Relaxed structures from a DFT study of these cases:
- C on O's site with added H near the interface of amorphous Al2O3 on amorphous InGaZnO4
- C on O's site near the interface of amorphous Al2O3 on amorphous InGaZnO4

They can include metastable forms and reference structures, such as a clean host or a free molecule. Learned potentials proposed many of the starting structures, and made any amorphous part.

A periodic cell (Al52CGa20HIn20O157Zn20, charge +5), relaxed in r2SCAN:
271
Lattice="11 0 0 0 11 0 0 0 25.6374" pbc="T T T"
O 0.244 10.174 0.134
Ga 8.335 3.647 0.208
O 7.505 9.604 0.254
In 2.53 3.974 0.504
Zn 3.52 0.607 0.648
Zn 6.828 0.365 0.735
O 5.839 7.343 0.921
Ga 5.604 5.128 0.989
In 3.441 7.572 0.995
In 9.394 9.261 0.966
O 9.008 5.202 1.087
In 10.925 6.189 1.093
O 1.29 7.873 1.089
O 5.725 3.15 1.162
O 3.795 5.474 1.195
O 9.065 2.531 1.565
Zn 10.964 2.773 1.562
O 3.261 9.926 1.592
O 3.226 2.226 1.806
Zn 1.373 9.955 1.76
O 0.931 4.423 2.099
O 9.524 7.602 2.334
O 5.674 0.406 2.406
O 0.765 1.106 2.37
Ga 5.223 2.225 2.633
O 8.82 10.635 2.559
O 6.26 5.369 2.732
Zn 8.464 5.692 2.866
In 6.234 7.486 3.037
O 4.13 7.754 2.97
Ga 10.352 0.343 3.267
Zn 8.554 2.833 3.349
Ga 2.264 1.89 3.376
In 4.254 9.902 3.419
O 0.408 9.724 3.513
O 0.906 6.738 3.552
Ga 10.604 8.01 3.762
O 6.846 2.25 3.912
Ga 1.241 4.876 3.913
In 7.187 0.113 4.048
Zn 4.739 4.878 3.975
O 4.285 2.864 4.117
Zn 2.675 7.295 4.112
O 6.125 9.263 4.142
O 2.916 0.371 4.328
O 9.238 4.378 4.294
O 1.256 3.038 4.385
O 7.705 6.848 4.471
O 9.754 1.444 4.609
O 2.973 5.403 4.57
Zn 1.619 10.003 5.089
O 3.143 8.788 5.258
Ga 5.627 2.715 5.494
Zn 10.611 3.272 5.463
O 6.018 4.553 5.458
O 10.175 8.191 5.505
O 5.755 0.89 5.827
In 7.999 5.103 5.788
O 0.487 5.155 5.799
O 8.139 10.363 5.785
H 2.742 3.23 5.888
In 8.142 8.257 5.995
Zn 3.782 0.587 6.095
In 9.841 0.486 6.512
O 0.614 10.444 6.624
In 2.327 5.64 6.664
Zn 10.655 6.702 6.665
C 2.42 2.853 6.853
In 4.47 8.245 6.876
O 4.201 6.236 7.027
O 2.363 1.63 7.072
O 10.107 2.556 7.218
O 4.628 3.15 7.197
O 8.814 6.473 7.214
O 4.389 10.281 7.346
O 6.579 8.505 7.371
Zn 5.556 4.898 7.477
In 6.591 10.767 7.504
O 7.493 4.137 7.617
O 1.349 7.4 7.597
O 1.949 3.718 7.708
Ga 0.782 9.202 7.942
O 8.569 0.383 8.162
In 8.207 2.455 8.587
O 6.281 1.622 8.796
Ga 4.592 2.294 8.811
O 10.14 9.052 8.785
Zn 8.25 5.466 8.938
In 0.22 3.089 9.006
O 4.287 8.224 9.106
O 6.068 5.846 9.229
O 2.052 9.644 9.234
Ga 4.067 10.079 9.204
O 3.69 0.867 9.529
Zn 2.31 7.623 9.524
O 0.175 1.09 9.586
In 6.422 7.999 9.559
O 6.083 10.1 9.621
O 9.338 3.817 9.789
In 9.589 10.857 9.992
Zn 1.863 0.407 10.137
O 4.243 3.543 10.171
O 8.328 7.035 10.213
Ga 10.023 7.873 10.235
Ga 4.821 5.278 10.462
O 0.59 6.993 10.464
Zn 6.397 0.764 10.624
O 8.246 1.34 10.63
O 1.27 3.891 10.585
O 3.311 6.421 10.725
Ga 2.8 3.067 11.321
O 9.779 9.339 11.395
O 2.253 1.4 11.768
In 9.079 2.801 11.803
In 1.506 5.661 11.785
O 3.357 9.399 11.834
Ga 4.272 7.593 11.949
O 5.569 5.945 12.029
Zn 7.646 6.292 12.035
O 5.885 8.53 12.023
O 5.345 1.179 12.161
O 8.371 4.587 12.512
O 2.95 4.331 12.612
Zn 4.914 10.35 12.557
O 10.218 1.324 12.767
Ga 1.031 1.27 13.104
Ga 9.786 8.9 13.166
O 8.296 7.741 13.259
Ga 2.229 9.088 13.296
O 3.218 7.276 13.408
O 0.537 8.183 13.39
Zn 4.479 4.959 13.492
O 0.337 5.51 13.541
Ga 5.989 2.007 13.635
O 7.851 2.189 13.717
Ga 6.685 8.458 13.791
O 5.95 3.816 13.932
O 1.45 10.711 13.919
Al 7.768 4.09 14.114
O 6.26 10.223 14.09
O 1.012 2.674 14.252
Al 0.039 4.091 14.483
Al 0.571 6.907 14.622
O 9.515 9.944 14.624
In 9.319 1.049 14.8
O 9.383 3.821 14.977
O 3.121 9.222 15.014
O 7.452 5.615 15.055
O 5.721 7.641 15.232
O 5.341 1.484 15.324
O 4.164 5.72 15.345
Al 3.64 7.512 15.279
O 1.971 6.724 15.613
O 10.189 7.21 15.639
Al 1.967 10.414 15.658
Al 6.183 10.964 15.688
O 3.084 3.416 15.812
Al 5.843 5.764 15.882
Al 1.423 2.546 16.083
O 0.718 4.329 16.122
Al 2.534 5.071 16.093
Al 8.615 6.497 16.114
Al 9.838 8.975 16.129
O 7.829 0.337 16.228
O 2.224 1.015 16.246
O 10.528 1.917 16.408
Al 4.617 2.781 16.37
O 8.182 8.266 16.367
O 0.49 9.648 16.354
Al 9.66 3.495 16.802
O 5.74 4.136 16.762
O 5.514 9.783 16.796
Al 6.518 8.271 16.946
O 8.006 2.807 17.321
O 8.875 5.131 17.256
O 3.907 7.689 17.254
O 6.644 6.438 17.396
O 2.714 10.185 17.624
Al 7.219 4.339 17.699
Al 7.887 1.137 17.801
O 2.527 5.247 17.848
Al 4.17 9.327 17.828
O 4.283 1.935 17.858
O 1.521 2.592 18.048
Al 2.629 1.069 18.102
Al 0.975 9.604 18.064
Al 2.72 6.907 18.341
O 10.296 3.496 18.543
O 10.155 9.101 18.477
O 6.457 0.556 18.637
Al 1.151 4.341 18.619
O 1.366 7.983 18.579
O 9.338 0.819 18.748
Al 10.905 1.796 18.724
O 6.735 8.549 18.722
O 0.883 0.21 18.852
O 0.091 5.758 18.869
Al 7.198 6.841 19.177
Al 9.433 5.073 19.253
O 8.934 6.868 19.35
Al 10.687 7.45 19.267
Al 5.077 1.565 19.412
O 7.428 4.791 19.387
O 4.521 9.388 19.614
Al 9.462 10.287 19.616
O 3.342 0.917 19.835
Al 6.366 10.019 19.772
O 3.443 6.776 19.937
O 1.885 4.281 20.314
O 5.86 2.908 20.393
O 5.932 6.47 20.375
O 0.467 1.906 20.512
O 7.984 10.189 20.497
Al 4.8 7.815 20.721
Al 0.97 0.208 20.751
Al 6.099 4.713 20.804
O 5.572 0.43 20.862
Al 3.785 10.537 20.908
O 9.74 4.718 20.977
O 0.103 7.505 20.99
O 2.094 9.836 20.953
O 10.458 10.361 21.035
Al 2.92 5.53 21.064
Al 1.313 3.064 21.459
O 6.117 8.869 21.467
Al 6.478 1.798 21.711
O 4.353 4.688 21.71
Al 0.028 5.804 21.841
Al 1.658 8.17 21.787
O 3.597 8.175 22.027
Al 7.546 9.622 22.104
O 8.138 2.365 22.172
O 1.792 6.3 22.172
O 7.126 4.906 22.327
O 2.716 2.44 22.405
Al 8.791 4.178 22.395
O 0.477 4.005 22.64
O 3.921 10.91 22.718
O 0.923 0.475 22.761
Al 10.471 10.11 22.774
Al 4.093 3.424 22.92
O 8.986 8.997 22.904
O 7.037 0.131 23.058
O 5.548 2.422 23.109
O 9.789 5.961 23.123
Al 2.562 0.865 23.229
O 0.708 8.86 23.247
Al 8.361 1.429 23.686
Al 4.133 7.942 23.655
Al 5.363 10.831 23.747
Al 6.558 5.774 23.769
Al 9.238 7.451 23.774
O 5.013 6.491 23.928
O 9.776 0.411 23.952
O 9.24 3.601 24.139
Al 0.008 3.932 24.297
O 7.564 7.168 24.283
O 5.358 9.14 24.27
O 3.987 3.472 24.69
O 2.782 8.171 24.739
Al 0.426 0.752 24.754
O 2.229 0.685 24.902
Al 5.655 2.64 25.006
Al 0.988 8.508 24.991
O 7.444 1.954 25.14
O 6.657 4.566 25.108
O 5.165 0.819 25.213
O 0.944 5.102 25.205
O 10.229 7.794 25.207
Al 6.553 8.27 25.246
O 0.394 2.47 25.267

A periodic cell (Al52CGa20HIn20O157Zn20, charge +7), relaxed in r2SCAN:
271
Lattice="11 0 0 0 11 0 0 0 25.6374" pbc="T T T"
O 0.251 10.161 0.133
Ga 8.329 3.656 0.185
O 7.517 9.592 0.266
In 2.558 3.986 0.506
Zn 3.512 0.563 0.631
Zn 6.814 0.344 0.714
O 5.873 7.309 0.937
Ga 5.633 5.148 1.004
In 3.452 7.573 1.005
In 9.407 9.243 0.973
O 5.743 3.157 1.132
O 9.029 5.185 1.124
In 10.955 6.181 1.138
O 1.299 7.87 1.091
O 3.818 5.477 1.2
Zn 0.014 2.747 1.54
O 9.105 2.588 1.558
O 3.265 9.917 1.614
O 3.238 2.193 1.798
Zn 1.378 9.925 1.76
O 0.965 4.391 2.111
O 5.67 0.378 2.386
O 0.798 1.107 2.379
O 9.523 7.595 2.359
Ga 5.156 2.182 2.521
O 8.873 10.647 2.542
O 6.282 5.356 2.762
Zn 8.466 5.679 2.908
O 4.147 7.76 2.97
In 6.238 7.474 3.069
Ga 10.406 0.325 3.289
Ga 2.283 1.887 3.396
Zn 8.681 2.808 3.383
O 0.914 6.726 3.518
O 0.439 9.712 3.525
In 4.243 9.909 3.456
O 6.965 2.152 3.833
Ga 10.621 8.001 3.779
Ga 1.285 4.875 3.929
In 7.245 0.04 3.978
Zn 4.753 4.882 4.005
O 4.37 2.872 4.051
Zn 2.683 7.302 4.104
O 6.124 9.26 4.164
O 9.254 4.385 4.321
O 2.944 0.416 4.395
O 1.346 3.049 4.441
O 7.698 6.842 4.526
O 9.826 1.458 4.604
O 2.998 5.424 4.564
Zn 1.631 10.034 5.114
O 3.144 8.817 5.226
Ga 5.821 2.655 5.251
Zn 10.718 3.295 5.52
O 6.044 4.456 5.502
O 10.199 8.21 5.521
In 8.028 5.105 5.828
O 0.522 5.185 5.788
O 8.143 10.386 5.779
O 5.716 0.975 5.901
H 2.78 3.258 6.046
In 8.171 8.271 6.033
Zn 3.741 0.679 6.195
In 9.836 0.524 6.519
O 0.644 10.526 6.645
In 2.363 5.697 6.682
Zn 10.689 6.713 6.675
In 4.504 8.303 6.83
O 4.287 6.306 6.856
C 2.94 3.107 7.125
O 10.113 2.587 7.223
O 8.856 6.472 7.239
O 4.301 3.41 7.438
O 6.598 8.528 7.384
O 4.385 10.3 7.383
O 2.777 1.808 7.496
Zn 5.566 4.982 7.481
In 6.582 10.799 7.515
O 1.373 7.449 7.591
O 7.45 4.191 7.67
O 2.087 3.944 7.872
Ga 0.779 9.243 7.934
O 8.545 0.443 8.156
In 8.156 2.489 8.613
O 6.167 1.679 8.755
O 10.123 9.1 8.755
Ga 4.414 2.2 8.916
In 0.313 3.116 8.946
Zn 8.332 5.465 8.965
O 4.274 8.187 9.108
O 2.043 9.648 9.246
Ga 4.093 10.025 9.243
O 6.01 5.847 9.26
Zn 2.305 7.637 9.531
O 0.217 1.101 9.58
In 6.43 7.984 9.563
O 6.12 10.086 9.617
O 3.787 0.721 9.826
O 9.378 3.828 9.754
In 9.581 10.914 9.987
Zn 1.881 0.388 10.18
O 8.328 7.039 10.209
Ga 10.007 7.919 10.201
O 4.192 3.481 10.3
O 0.574 7.028 10.429
Ga 4.774 5.231 10.473
Zn 6.346 0.791 10.599
O 8.206 1.394 10.605
O 1.164 3.87 10.691
O 3.269 6.402 10.733
Ga 2.719 3.094 11.415
O 9.764 9.372 11.37
O 2.203 1.406 11.801
In 9.109 2.842 11.765
In 1.435 5.69 11.78
O 3.348 9.381 11.836
O 5.529 5.913 12.04
Zn 7.636 6.299 12.034
Ga 4.255 7.573 11.955
O 5.875 8.496 12.011
O 5.357 1.164 12.182
O 8.359 4.596 12.503
Zn 4.898 10.347 12.549
O 2.879 4.38 12.69
O 10.176 1.324 12.751
Ga 0.974 1.251 13.121
Ga 9.774 8.909 13.136
O 8.289 7.744 13.251
Ga 2.22 9.085 13.298
O 3.205 7.278 13.42
O 0.525 8.181 13.368
Zn 4.464 4.956 13.498
O 0.303 5.521 13.546
Ga 5.988 2.01 13.639
O 7.842 2.212 13.725
Ga 6.675 8.454 13.785
O 5.934 3.824 13.939
O 1.42 10.698 13.925
Al 7.762 4.093 14.108
O 6.241 10.211 14.088
O 0.988 2.672 14.254
Al 0.026 4.101 14.487
Al 0.566 6.917 14.615
O 9.502 9.954 14.595
In 9.287 1.058 14.793
O 9.372 3.835 14.985
O 3.106 9.224 15.019
O 7.445 5.612 15.061
O 5.717 7.638 15.237
O 5.335 1.486 15.324
Al 3.632 7.515 15.28
O 4.152 5.721 15.351
O 1.958 6.726 15.618
O 10.186 7.217 15.632
Al 1.947 10.411 15.658
Al 6.17 10.961 15.681
O 3.07 3.413 15.812
Al 5.832 5.766 15.882
Al 1.411 2.542 16.081
O 0.704 4.327 16.132
Al 2.525 5.071 16.086
Al 8.617 6.497 16.097
Al 9.821 8.981 16.083
O 7.818 0.337 16.225
O 2.21 1.01 16.247
O 10.514 1.918 16.412
Al 4.609 2.781 16.364
O 8.18 8.263 16.368
O 0.464 9.651 16.36
Al 9.655 3.504 16.798
O 5.728 4.138 16.764
O 5.513 9.784 16.803
Al 6.514 8.271 16.943
O 8.005 2.82 17.325
O 8.883 5.152 17.272
O 3.904 7.694 17.25
O 6.637 6.434 17.407
O 2.698 10.18 17.631
Al 7.209 4.353 17.69
Al 7.88 1.145 17.793
O 2.505 5.25 17.848
Al 4.162 9.333 17.824
O 4.273 1.933 17.852
O 1.512 2.583 18.05
Al 2.624 1.066 18.097
Al 0.959 9.604 18.065
Al 2.717 6.912 18.323
O 10.296 3.503 18.546
O 10.15 9.096 18.509
O 6.456 0.562 18.639
Al 1.149 4.32 18.61
O 1.351 7.973 18.576
Al 10.896 1.79 18.718
O 6.745 8.549 18.726
O 9.327 0.823 18.751
O 0.871 0.207 18.857
O 0.087 5.748 18.934
Al 7.186 6.841 19.177
Al 10.676 7.461 19.24
Al 9.405 5.051 19.262
Al 5.073 1.571 19.401
O 7.431 4.795 19.387
O 8.937 6.863 19.39
O 4.524 9.39 19.613
Al 9.453 10.295 19.621
O 3.335 0.926 19.835
Al 6.367 10.027 19.764
O 3.446 6.782 19.919
O 1.875 4.27 20.307
O 5.859 2.911 20.386
O 5.926 6.467 20.378
O 0.449 1.902 20.517
O 7.979 10.19 20.508
Al 0.969 0.204 20.747
Al 4.8 7.82 20.72
Al 6.095 4.71 20.801
O 5.568 0.433 20.861
Al 3.796 10.554 20.899
O 9.712 4.695 20.995
Al 2.933 5.515 21.017
O 0.121 7.478 20.983
O 2.105 9.835 20.95
O 10.469 10.325 21.032
Al 1.317 3.047 21.458
O 6.106 8.862 21.477
Al 6.466 1.801 21.701
O 4.341 4.681 21.699
Al 1.697 8.212 21.803
Al 0.013 5.748 21.857
O 3.595 8.148 22.038
O 1.77 6.317 22.096
Al 7.543 9.6 22.106
O 8.132 2.333 22.191
O 7.117 4.89 22.325
O 2.716 2.429 22.403
Al 8.753 4.122 22.406
O 0.5 4.023 22.637
O 3.921 10.894 22.715
O 0.922 0.464 22.75
Al 10.472 10.104 22.775
Al 4.091 3.419 22.916
O 8.993 8.988 22.896
O 7.03 0.095 23.074
O 5.551 2.424 23.102
O 9.796 5.99 23.11
Al 2.562 0.852 23.224
O 0.711 8.846 23.241
Al 8.331 1.354 23.686
Al 4.143 7.92 23.667
Al 6.565 5.772 23.767
Al 9.237 7.458 23.787
Al 5.354 10.803 23.751
O 5.011 6.463 23.924
O 9.776 0.389 23.952
O 9.251 3.649 24.139
Al 0.019 3.929 24.3
O 7.564 7.169 24.28
O 5.352 9.12 24.298
O 3.989 3.468 24.683
O 2.78 8.144 24.736
Al 0.426 0.736 24.751
O 2.226 0.668 24.893
Al 5.658 2.636 24.991
Al 0.99 8.493 24.995
O 7.458 1.945 25.138
O 6.684 4.577 25.112
O 5.163 0.814 25.203
O 0.392 2.456 25.245
O 0.953 5.098 25.216
O 10.235 7.779 25.218
Al 6.562 8.258 25.266

A periodic cell (Al52CGa20HIn20O157Zn20, charge +7), relaxed in HSE06:
271
Lattice="11 0 0 0 11 0 0 0 25.6374" pbc="T T T"
Ga 8.451 3.604 0.118
O 0.304 10.144 0.115
O 7.573 9.565 0.152
In 2.689 3.919 0.501
Zn 3.59 0.614 0.597
O 9.237 5.218 0.822
In 3.82 7.543 0.82
Zn 6.998 0.319 0.864
O 6.036 7.293 0.908
In 0.171 6.046 0.999
In 9.36 9.214 1.01
Ga 5.748 5.108 1.057
O 5.776 3.137 1.232
O 3.942 5.451 1.162
O 1.578 7.777 1.19
Zn 10.918 2.707 1.408
O 3.196 9.989 1.532
O 9.032 2.67 1.669
Zn 1.33 9.961 1.768
O 3.335 2.116 1.924
O 1.083 4.173 2.012
O 0.652 1.002 2.335
O 8.596 10.729 2.413
O 5.716 0.367 2.524
Zn 8.512 5.566 2.528
O 8.721 7.732 2.625
Ga 5.253 2.181 2.674
O 6.403 5.476 2.805
O 4.334 7.843 2.846
O 0.354 6.495 3.127
Zn 2.312 7.347 3.12
In 6.494 7.616 3.106
Ga 10.161 0.288 3.176
Ga 2.133 1.639 3.258
O 0.041 9.569 3.328
In 4.203 9.906 3.291
Zn 8.711 2.927 3.559
Ga 10.233 7.839 3.737
Ga 1.262 4.77 3.76
O 6.899 2.249 3.949
Zn 4.791 5.048 3.964
O 2.947 5.628 4.043
In 7.169 0.116 4.212
O 4.476 2.957 4.234
O 9 4.734 4.167
O 2.848 0.224 4.326
O 1.731 3.008 4.381
H 3.507 3.038 4.391
O 5.899 9.379 4.388
O 9.716 1.422 4.509
O 2.475 8.345 4.788
Zn 1.392 9.856 4.964
O 7.047 7.206 5.248
O 10.144 7.87 5.524
Ga 6.195 2.755 5.643
O 5.779 4.625 5.633
O 0.758 5.215 5.553
In 7.809 5.224 5.735
In 2.419 6.565 5.933
O 8.243 10.368 5.879
Zn 3.892 0.558 6.038
O 5.832 0.967 6.049
Zn 0.936 3.311 6.125
In 5.364 8.282 6.194
In 9.942 0.796 6.464
O 0.501 10.405 6.537
Zn 10.59 6.258 6.629
In 8.47 8.331 6.591
O 7.676 3.253 6.699
O 2.767 1.998 6.781
O 4.205 6.752 6.887
O 4.278 9.919 7.001
C 3.231 3.1 7.2
O 10.75 2.557 7.328
O 2.534 4.138 7.259
O 8.794 6.214 7.328
Zn 5.164 5.183 7.413
O 1.117 7.288 7.466
O 4.473 3.143 7.616
O 6.779 8.752 7.742
In 6.856 10.883 7.654
Ga 0.602 9.1 7.805
O 8.737 0.753 8.112
O 9.931 8.914 8.609
In 7.991 2.655 8.652
Ga 3.672 9.823 8.714
O 6.228 1.513 8.981
O 6.183 5.189 9.032
Zn 8.198 5.543 9.09
O 1.942 9.27 9.074
Ga 4.54 2.055 9.24
Zn 1.995 7.119 9.208
O 3.53 0.569 9.338
In 0.119 2.876 9.32
O 9.255 3.959 9.609
O 4.616 8.602 9.694
O 0.263 0.86 9.873
O 7.371 10.253 9.943
In 9.45 10.875 9.978
In 6.624 8.399 10.056
Ga 9.98 7.885 10.216
O 3.361 6.34 10.315
O 8.254 7.081 10.318
O 4.177 3.427 10.375
Ga 4.882 5.197 10.368
O 0.441 6.851 10.41
Zn 1.965 0.085 10.534
O 8.361 1.62 10.627
O 1.195 3.92 10.676
Zn 6.647 0.755 10.899
Ga 3.935 7.963 11.391
O 9.887 9.341 11.361
Ga 2.687 3.164 11.503
O 5.67 5.92 11.847
O 3.03 9.746 11.804
O 2.276 1.47 11.921
In 1.533 5.828 11.885
In 9.078 2.801 12.05
Zn 7.621 6.243 12.138
O 5.588 8.626 12.112
O 5.372 1.22 12.196
O 8.457 4.61 12.639
O 2.939 4.487 12.686
Zn 4.674 10.477 12.668
O 2.827 7.343 12.759
O 10.204 1.325 12.938
Ga 9.662 8.928 13.136
Ga 1.025 1.255 13.225
O 8.102 7.873 13.181
Ga 2.05 9.043 13.273
Zn 4.583 5.122 13.354
O 0.358 8.173 13.46
O 0.291 5.485 13.59
Ga 5.947 2.08 13.7
O 7.812 2.198 13.803
Ga 6.489 8.519 13.795
O 5.96 3.896 13.957
O 1.393 10.675 14.006
O 6.107 10.278 14.143
Al 7.777 4.11 14.215
O 1.025 2.688 14.328
Al 0.026 4.085 14.558
O 9.457 9.949 14.627
Al 0.496 6.881 14.655
In 9.293 1.044 14.915
O 3.084 9.117 14.927
O 9.376 3.771 15.062
O 7.47 5.645 15.111
O 4.176 5.775 15.286
O 5.695 7.673 15.309
O 5.323 1.534 15.374
O 1.993 6.719 15.515
Al 3.665 7.536 15.497
O 10.149 7.163 15.711
Al 1.97 10.353 15.705
Al 6.135 10.996 15.745
O 3.088 3.42 15.865
Al 5.849 5.756 15.902
Al 1.438 2.53 16.14
Al 2.521 5.07 16.065
Al 9.83 8.943 16.069
O 0.716 4.327 16.186
O 7.786 0.339 16.282
O 2.222 0.977 16.274
Al 8.573 6.5 16.258
Al 4.603 2.796 16.446
O 8.198 8.293 16.444
O 0.465 9.592 16.396
O 10.532 1.894 16.494
O 5.738 4.154 16.81
Al 9.666 3.469 16.884
O 5.496 9.787 16.855
Al 6.538 8.297 16.997
O 8.882 5.093 17.328
O 3.897 7.684 17.324
O 8.007 2.772 17.389
O 6.699 6.442 17.413
O 2.703 10.12 17.603
Al 7.231 4.304 17.75
O 2.513 5.266 17.822
Al 7.891 1.102 17.873
O 4.284 1.897 17.905
Al 4.177 9.326 17.913
Al 2.622 1.02 18.131
O 1.535 2.563 18.077
Al 0.945 9.552 18.11
Al 2.724 6.876 18.414
O 10.311 3.472 18.622
Al 1.184 4.318 18.638
O 10.2 9.068 18.622
O 6.471 0.511 18.717
O 1.384 7.948 18.653
O 9.354 0.785 18.802
Al 10.925 1.763 18.753
O 6.721 8.513 18.778
O 0.913 0.175 18.878
O 0.127 5.713 19.018
Al 7.221 6.812 19.218
Al 9.453 5.043 19.34
O 7.439 4.737 19.438
O 8.951 6.828 19.384
Al 10.703 7.424 19.363
Al 5.067 1.497 19.453
O 4.532 9.344 19.671
Al 9.491 10.27 19.695
O 3.357 0.824 19.86
O 3.531 6.707 19.945
Al 6.391 9.973 19.852
O 2.018 4.211 20.28
O 5.857 2.838 20.433
O 5.981 6.416 20.422
O 0.523 1.867 20.542
O 8.014 10.135 20.563
Al 4.855 7.767 20.726
Al 1.002 0.171 20.784
Al 6.109 4.656 20.83
O 5.562 0.353 20.921
O 2.103 9.794 21.024
Al 3.8 10.461 20.986
O 9.69 4.756 21.111
Al 2.998 5.469 21.069
O 0.104 7.472 21.086
O 10.486 10.355 21.109
Al 1.433 3.017 21.434
O 6.171 8.798 21.502
Al 6.475 1.703 21.715
O 4.414 4.641 21.767
Al 1.687 8.121 21.834
Al 0.119 5.757 21.894
O 3.654 8.168 22.011
O 8.154 2.192 22.134
O 1.889 6.282 22.136
Al 7.617 9.509 22.157
Al 8.71 3.92 22.312
O 2.811 2.379 22.397
O 7.134 4.786 22.352
O 0.611 3.996 22.57
O 0.974 0.423 22.831
Al 10.528 10.038 22.83
O 3.954 10.854 22.814
Al 4.182 3.344 22.942
O 9.07 8.899 22.971
O 7.086 0.024 23.093
O 5.618 2.314 23.153
Al 2.608 0.85 23.272
O 0.753 8.784 23.33
O 10.261 5.963 23.433
Al 4.234 7.947 23.61
Al 8.359 1.275 23.679
Al 6.663 5.707 23.793
Al 5.431 10.807 23.809
Al 9.444 7.394 23.895
O 9.799 0.332 23.958
O 9.244 3.635 24.011
O 5.165 6.537 23.976
Al 0.004 4.112 24.183
O 7.732 7.066 24.266
O 5.433 9.107 24.294
Al 0.434 0.792 24.695
O 4.104 3.399 24.712
O 2.894 8.167 24.725
O 2.237 0.858 24.947
O 7.549 1.912 25.15
Al 5.76 2.59 25.062
Al 1.123 8.524 25.07
O 0.247 2.508 25.15
O 6.74 4.515 25.154
O 1.185 5.017 25.162
Al 6.67 8.184 25.168
O 5.289 0.775 25.298
O 10.354 7.775 25.434
